compound; symmetry; method; remark; result
monoclinic Sn₇Mg₃; #12; r²SCAN; -; heat of formation 0.06 eV atom⁻¹
orthorhombic PdRh₂Mg₅; #55; r²SCAN; -; "rhodium electric field gradient (V_zz) 0.56 ×10²¹ V/m²; Rh-site field-gradient asymmetry parameter 0.72; palladium electric field gradient (V_zz) 8.38 ×10²¹ V/m²; Pd-site field-gradient asymmetry parameter 0.36; Pd quadrupolar coupling magnitude 134 MHz; frequency of the uppermost Pd NQR line 39.2 MHz"
Ce2P3N7; C2/c; r²SCAN; -; "energy above hull (E_hull) 0.0 meV atom⁻¹; crystal binding energy relative to isolated atoms 5.53 eV atom⁻¹; D_calc 5.35 g/cc"
tetragonal TaRbFr₂Te₄; #121; r2SCAN+rVV10; -; "tantalum electric field gradient (V_zz) -0.098 ×10²¹ V/m²; Ta-site field-gradient asymmetry parameter 0.00; Ta quadrupolar coupling magnitude 7.48 MHz; frequency of the uppermost Ta NQR line 1.60 MHz; tellurium electric field gradient (V_zz) 3.23 ×10²¹ V/m²; Te-site field-gradient asymmetry parameter 0.36"
monoclinic SrGeS₃; #12; r2SCAN+rVV10; -; "closest Ge–S contact distance 2.16 angstrom; closest Sr–S contact distance 3.07 angstrom"
orthorhombic CrTaSi; #62; r²SCAN; With all its spins parallel, the crystal lies 126 meV per spin above this order in r2SCAN, which is far less than in the model. So its spins don't follow the model, and none of these values can be relied on; mean Cr spin moment together with the spin it induces in its surroundings 2.14 μB
rhombohedral AlRu₄Ti₃; #166; r²SCAN; -; heat of formation -0.86 eV atom⁻¹
orthorhombic Na₃Y₂B₃O₉; #38; r²SCAN; -; "energy above hull (E_hull) 12 meV atom⁻¹; crystal binding energy relative to isolated atoms 6.15 eV atom⁻¹; D_calc 3.74 g/cc"
triclinic Mn₃OF₈; #2; r2SCAN+U; -; "effective density of states in the valence band at 300 K 2.5e+20 cm⁻³; ΔE to next VB (same spin) 0.25 eV; depth of the opposite-spin valence-band top below the VBM 1.29 eV"
monoclinic CuO₂F₃; #10; r2SCAN+rVV10; -; "O–O nearest-neighbor distance 1.19 angstrom; closest Cu–F contact distance 1.88 angstrom"
α′-CaB₂H₈; #122; HSE06; -; calculated band gap 6.63 eV
NaCuPuTeSe2; P21/m; r2SCAN+rVV10; -; "DOS-weighted average of E − E_F over occupied Te 5s states -10.94 eV; 5p orbital population per Te atom (occupied states) 4.5; DOS-weighted average of E − E_F over occupied Te 5p states -2.37 eV; 4p orbital population per Se atom (occupied states) 4.6; DOS-weighted average of E − E_F over occupied Se 4p states -2.59 eV"
monoclinic NaC₂O₂; #14; r²SCAN; -; "DOS effective mass m_d* of the conduction band 5.1 m_e; effective density of states at the conduction band edge at 300 K 2.9e+20 cm⁻³; energy of the next conduction band above the lowest one 0.00 eV; valence-band hole effective mass 2.9 m_e; hole density-of-states effective mass 4.0 m_e; effective density of states in the valence band at 300 K 2e+20 cm⁻³"
hexagonal Ni₁₃Ce₃B₂; #191; r²SCAN; -; heat of formation -0.38 eV atom⁻¹
SrCaCuGa; Amm2; r²SCAN; -; "mean Bader atomic volume of strontium 22.8 Å^3; mean Bader atomic volume of calcium 17.8 Å^3; mean Bader atomic volume of copper 32.5 Å^3; mean Bader atomic volume of gallium 37.0 Å^3"
monoclinic Ti₄Cr₂Ra₂O₁₃; #12; r2SCAN+U; -; "energy above hull (E_hull) 0.0 meV atom⁻¹; D_calc 5.87 g/cc; ΔE_f with SOC -3.107 eV atom⁻¹"
tetragonal CuBaSe₂; #129; r2SCAN+rVV10; -; "barium 5d density of states at the Fermi energy per eV per barium atom 0.035; copper 3d density of states at the Fermi energy per eV per copper atom 0.35; selenium 4p density of states at the Fermi energy per eV per selenium atom 0.43"
rhombohedral Ag₃YTe₃; #148; r2SCAN+rVV10; -; "DOS effective mass m_d* of the conduction band 0.40 m_e; effective density of states at the conduction band edge at 300 K 6.3e+18 cm⁻³; energy of the next conduction band above the lowest one 0.42 eV; valence-band hole effective mass 0.43 m_e; hole density-of-states effective mass 0.89 m_e; effective density of states in the valence band at 300 K 2.1e+19 cm⁻³"
monoclinic Na₃MnSiO₇C; #11; r2SCAN+U; -; "DOS effective mass m_d* of the conduction band 5.0 m_e; effective density of states at the conduction band edge at 300 K 2.8e+20 cm⁻³; ΔE to next CB (same spin) 0.01 eV; valence-band hole effective mass 11 m_e; hole density-of-states effective mass 13 m_e; effective density of states in the valence band at 300 K 1.1e+21 cm⁻³"
rhombohedral InPd₈Ba₃; #160; r²SCAN; -; "Drude plasma frequency 2.56 eV; root-mean-square Fermi velocity 3.55 ×10⁵ m/s; λ × ρ_0 28.2 ×10⁻¹⁶ Ω m²; lowest Drude plasma frequency 2.36 eV; maximum plasma frequency 2.65 eV; resistivity × MFP along the best axis 26.7 ×10⁻¹⁶ Ω m²"
orthorhombic Rh₃Nb₂Ti; #65; r²SCAN; -; heat of formation -0.55 eV atom⁻¹
monoclinic VZnCl₄; #10; r2SCAN+U+rVV10; -; "closest Zn–Cl contact distance 2.46 angstrom; closest V–Cl contact distance 2.48 angstrom"
cubic CsNiPO₄·6H₂O; #216; GW (G₀W₀@r2SCAN); -; calculated band gap 7.01 eV
cubic InNi₂₁B₂₀; #221; r²SCAN; -; "Re(ε) at 633 nm -0.23; imaginary part of the relative permittivity at 633 nm 14"
tetragonal AuCu₄Sr₂Sb₃; #115; r²SCAN; -; "ε_2^inter(3 eV) 12; ε_2^inter(5 eV) 7.1"
tetragonal AlPt₄La₂Ge₃; #115; r²SCAN; -; "ε_2^inter(0.5 eV) 69; ε_2^inter(0.75 eV) 50; ε_2^inter(1 eV) 28; ε_2^inter(1.25 eV) 19; ε_2^inter(1.5 eV) 15; ε_2^inter(2 eV) 11"
cubic CdAgSb; #216; r2SCAN+rVV10; -; "ε_2^inter(3 eV) 15; ε_2^inter(5 eV) 4.5"
ScTe5; Cmcm; r2SCAN+rVV10; -; "Re(ε) at 633 nm -2.3; imaginary part of the relative permittivity at 633 nm 7.6"
tetragonal InAuHfMg; #99; r²SCAN; -; "5p orbital population per In atom (occupied states) 2.6; DOS-weighted average of E − E_F over occupied In 5p states -3.08 eV"
orthorhombic FeLa₃O₇; #63; r2SCAN+U; -; on-site magnetic moment m_Fe 2.93 μB
triclinic C₃₄H₂₆F₂N₁₀O₄Pd; #2; r2SCAN with spin–orbit coupling; -; "magnitude of the valence-band spin splitting 0.00 meV; spin-splitting parameter α of the valence band 0.00 eV Å; spin-orbit-induced spin splitting in the conduction band 0.00 meV; conduction-band spin-splitting coefficient α 0.00 eV Å"
orthorhombic Pt₂RhFe; #65; r²SCAN; -; "400–700 nm absorption cross section per volume of a sphere in water in the small-particle limit 11 μm²/μm³; 700–1350 nm absorption cross section per volume of a sphere in water in the small-particle limit 3.1 μm²/μm³"